First-principles data

Within r2SCAN, tetragonal Sn2GaCa (#123) is found to have a worst-axis ρ_0λ of 13.3 ×10⁻¹⁶ Ω m².
Within r2SCAN, hexagonal RuHfGe (#189) is found to have a worst-axis ρ_0λ of 58.0 ×10⁻¹⁶ Ω m².
Cr2IrPt (Pmm2) was studied in r2SCAN, where its worst-axis ρ_0λ equals 15.3 ×10⁻¹⁶ Ω m².
Within r2SCAN, monoclinic Al8Mo3 (#12) is found to have a worst-axis ρ_0λ of 656 ×10⁻¹⁶ Ω m².